{"formula": "GaBN2", "sg": "R3m", "case": "(11-20) facet, 5.8 Å film", "xc": "DFT-PBEsol", "ionization potential [eV]": 5.40}